Simulation summary

Task: estimate the PET-OMat-S (machine-learned potential) result for hexagonal ZrWN2 (space group P-6m2).
Answer: volume per atom 12.9 A^3/atom

Q: What does r²SCAN give for tetragonal ordered In0.5Al0.5P (space group P-4m2) (-1% uniaxial strain along [001])?
A: The volume per atom is 22.8 A^3/atom.